First-principles data

Q: What does PET-OMat-S (machine-learned potential) give for a neutral Au vacancy (site 2 of 3) in Au5Ag6Sn (Immm) (36-atom cell, from the pure elements)?
A: The E_f is 0.8 eV.

Task: estimate the DFT-LDA result for Va_Pt× in rhombohedral Ge1 Ni3 Pt1 Si3 (R3) (32-atom supercell, elemental reference states) (remark: doubtful: it includes the strain energy of another functional's geometry).
Answer: E_f 1.1 eV

Q: What does PET-OMAD-S (machine-learned potential) give for Mo_Nb× (next to 4 Mo and 4 Nb) in cubic Mo1 Nb2 V1 (F-43m) (32-atom supercell, elemental reference states)?
A: The E_f is -0.3 eV.

Q: What does DFT (PBEsol) give for Li_Se× in tetragonal Li1 Rb1 Se1 (P4/nmm) (24-atom supercell, elemental reference states)?
A: The E_f is 5.4 eV.

Q: What does HSE06 hybrid DFT give for a neutral Bi interstitial in LiSrBi (Pnma) (24-atom cell, from the pure elements) (remark: doubtful: it includes the strain energy of another functional's geometry)?
A: The E_f is 2.5 eV.

Q: What does DFT (PBEsol) give for Pᵢ× in monoclinic Cs1 O8 P2 Ta1 (C2/m) (48-atom supercell, elemental reference states)?
A: The E_f is 3.2 eV.

Task: estimate the HSE06 hybrid DFT result for Va_Mg× (next to 10 Mg and 2 Y) in rhombohedral Mg5 Y1 (R32) (supercell size: 24 atoms, chemical potential limit: Mg-rich) (remark: doubtful: it includes the strain energy of another functional's geometry).
Answer: E_f 1.0 eV

Q: What does PET-OMat-S (machine-learned potential) give for a neutral W vacancy in WVS3Se (Imm2) (24-atom cell, from the pure elements) (remark: doubtful: it includes the strain energy of another functional's geometry)?
A: The E_f is 6.2 eV.

Q: What does rev-vdW-DF2 give for Va_Se× (4-fold site) in rhombohedral Ag4 Se8 Sn3 (R-3m) (30-atom supercell, elemental reference states) (remark: doubtful: it includes the strain energy of another functional's geometry)?
A: The E_f is 1.9 eV.

Task: estimate the HSE06 hybrid DFT result for Gaᵢ× in monoclinic Au1 Ga5 Te8 (C2) (56-atom supercell, elemental reference states) (remark: doubtful: it includes the strain energy of another functional's geometry).
Answer: E_f 1.5 eV

Q: What does DFT-LDA give for Va_P× (site 1 of 2) in tetragonal As1 In3 P1 Sb1 (P-4m2) (24-atom supercell, elemental reference states) (remark: doubtful: it includes the strain energy of another functional's geometry)?
A: The E_f is 1.9 eV.

Task: estimate the vdW-DF2 result for a neutral Ca vacancy (8-fold site) in Ca3MgAg2 (P4/mmm) (24-atom cell, from the pure elements) (remark: doubtful: it includes the strain energy of another functional's geometry).
Answer: E_f 1.4 eV

Task: estimate the DFT (PBEsol) result for Nᵢ× in triclinic Ca9 In4 N1 (P-1) (28-atom supercell, elemental reference states).
Answer: E_f -1.7 eV

Q: What does PET-MAD-S 1.6 (machine-learned potential) give for Va_Sc× in orthorhombic Al1 Ga5 Sc2 (Pbam) (32-atom supercell, elemental reference states)?
A: The E_f is 2.5 eV.

Q: What does DFT-LDA give for Geᵢ× in orthorhombic Ge1 Sc1 (Pnma) (supercell size: 32 atoms, chemical potential limit: Sc-rich) (remark: doubtful: it includes the strain energy of another functional's geometry)?
A: The E_f is 4.2 eV.

Q: What does r2SCAN meta-GGA give for a neutral Te interstitial in AuAsTe4 (C2/m) (36-atom cell, from the pure elements)?
A: The E_f is 2.1 eV.

Task: estimate the HSE06 hybrid DFT result for Va_Mo× (next to 6 Mo and 2 Ti) in tetragonal Mo8 Ti1 (I4/mmm) (supercell size: 27 atoms, chemical potential limit: Ti-rich) (remark: doubtful: it includes the strain energy of another functional's geometry).
Answer: E_f 4.1 eV

Task: estimate the DFT (PBEsol) result for Va_Fe× (next to 8 Co) in tetragonal Co4 Fe5 Ni1 (P4/m) (30-atom supercell, elemental reference states).
Answer: E_f 1.7 eV

Q: What does BLYP give for Va_B× (site 3 of 7) in monoclinic As1 B7 P4 Sb2 (Cm) (42-atom supercell, elemental reference states) (remark: doubtful: it includes the strain energy of another functional's geometry)?
A: The E_f is 1.8 eV.

Task: estimate the r²SCAN+rVV10 result for Va_P× in rhombohedral P3 S1 Sc8 Te3 (R-3m) (30-atom supercell, elemental reference states).
Answer: E_f 4.4 eV

Task: estimate the DFT-LDA result for a neutral Ir vacancy in IrAlF6 (R-3) (32-atom cell, from the pure elements) (remark: doubtful: it includes the strain energy of another functional's geometry).
Answer: E_f 3.4 eV

Task: estimate the DFT (PBEsol) result for Va_Ru× in tetragonal Mn2 N1 Ru1 Zn1 (P4/mmm) (40-atom supercell, elemental reference states).
Answer: E_f 0.6 eV

Q: What does SevenNet-0 (machine-learned potential) give for a neutral Ir-on-Co antisite (next to 4 Fe and 8 Ir) in FeIr4Co3 (I4/mmm) (32-atom cell, from the pure elements)?
A: The E_f is -0.1 eV.

Q: What does DFT (PBEsol) give for Va_Al× (4-fold site) in orthorhombic Al2 Ba1 Mg1 Si1 (Imm2) (25-atom supercell, elemental reference states)?
A: The E_f is 1.3 eV.

Task: estimate the r2SCAN meta-GGA result for a neutral Li interstitial in FePO4 (P-1) (36-atom cell, from the pure elements).
Answer: E_f -2.6 eV

Task: estimate the HSE06 hybrid DFT result for Ga_Sc× (site 3 of 4) in monoclinic Ga1 N8 Sc7 (C2/m) (32-atom supercell, elemental reference states) (remark: doubtful: it includes the strain energy of another functional's geometry).
Answer: E_f 4.5 eV

Q: What does r2SCAN meta-GGA give for Zrᵢ× in hexagonal Al3 Cu1 Ni1 Pd1 Zr3 (P-6) (27-atom supercell, elemental reference states)?
A: The E_f is 5.0 eV.

Task: estimate the r²SCAN+rVV10 result for Va_Li× in hexagonal F2 H1 Li1 (P6₃/mmc) (32-atom supercell, elemental reference states) (remark: doubtful: it includes the strain energy of another functional's geometry).
Answer: E_f 8.0 eV

Task: estimate the vdW-DF2 result for Va_Rh× (14-fold site) in rhombohedral Cr1 Ga3 Rh4 (R-3m) (32-atom supercell, elemental reference states) (remark: doubtful: it includes the strain energy of another functional's geometry).
Answer: E_f 0.4 eV

Q: What does DFT (PBEsol) give for Sn_Zr× (14-fold site) in tetragonal O1 Sn2 Zr6 (P4/mnc) (36-atom supercell, elemental reference states)?
A: The E_f is 0.9 eV.

Q: What does PET-OMat-S (machine-learned potential) give for a neutral Sc-on-Al antisite (site 2 of 2) in YScAl2N4 (P2/m) (32-atom cell, from the pure elements)?
A: The E_f is -1.0 eV.

Q: What does DFT (PBEsol) give for Irᵢ× in rhombohedral Ir2 Ru1 Y4 (R-3m) (28-atom supercell, elemental reference states)?
A: The E_f is -0.9 eV.